Calculated properties

When a neutral vacant S site (next to 3 Re) in Re3MoS4Te4 in R3m (24-atom cell, from the pure elements) is calculated with DFT (PBEsol), the defect formation energy is 4.02 eV. When neutral antisite Al on the Ga sublattice (site 1 of 2) in Al2GaN3 in Cm (36-atom cell, from the pure elements) is calculated with MACE-MPA-0 (machine-learned potential), the defect formation energy is -1.88 eV. When a neutral vacant O site (site 4 of 6) in Ti3SrBa2O9 in P4mm (30-atom cell, from the pure elements) is calculated with SevenNet-l3i5 (machine-learned potential), the defect formation energy is 4.94 eV. When a neutral vacant Ti site in TiN (32-atom cell, N-rich) is calculated with DFT (PBEsol), the defect formation energy is 0.02 eV. We ran MACE-MPA-0 (machine-learned potential) on a neutral vacant Sn site in ordered Sn0.5Ge0.25Si0.25O2 in P2/m (48-atom cell, from the pure elements) and found that its defect formation energy is 9.14 eV. We ran DFT (PBEsol) on a neutral interstitial Li atom in Na3SbO3 in I-43m (28-atom cell, from the pure elements) and found that its defect formation energy is 0.83 eV. When a neutral vacant C site in Nb4CN3 in P-3m1 (32-atom cell, from the pure elements) is calculated with DFT (PBEsol), the defect formation energy is 1.68 eV. When neutral antisite As on the Al sublattice in AlGa2As3 in P3m1 (24-atom cell, from the pure elements) is calculated with r2SCAN meta-GGA (remark: doubtful: it includes the strain energy of another functional's geometry), the defect formation energy is 2.67 eV. When a neutral Ge vacancy (site 3 of 7) in Ge7Sn in P3m1 (32-atom cell, Ge-rich) is calculated with PET-MAD-S 1.6 (machine-learned potential), the defect formation energy is 1.89 eV. We ran r2SCAN meta-GGA on a neutral H interstitial in Ge3N4 in I-43d (28-atom cell, Ge-rich) (remark: doubtful: it includes the strain energy of another functional's geometry) and found that its defect formation energy is 1.63 eV. We ran PBE+D3 on a neutral In-on-P antisite in Al3InP4 in P-43m (32-atom cell, from the pure elements) (remark: doubtful: it includes the strain energy of another functional's geometry) and found that its defect formation energy is 4.13 eV. We ran DFT (PBE) on a neutral interstitial F atom in Ga3Sb2As in Imm2 (30-atom cell, from the pure elements) (remark: doubtful: it includes the strain energy of another functional's geometry) and found that its defect formation energy is -1.92 eV.